Within DFT-HSE06, interstitial Fe adjacent to interstitial H in c-Si (charge 0, spin 3/2, about Cs symmetry, nucleus: Si with 4 Si at 2.34 to 2.42 Å and 1 Fe at 2.49 Å, 2.49 Å from the atom with the most spin) is found to have a spin-up minus spin-down electron count in the atom's Voronoi cell of 0.020 electrons, a s contribution to the site's PAW-sphere spin magnetisation of -0.002 electrons, a p-orbital spin population in the atom's PAW sphere of 0.004 electrons and a d-projected spin magnetization within the atom's PAW sphere of 0.003 electrons.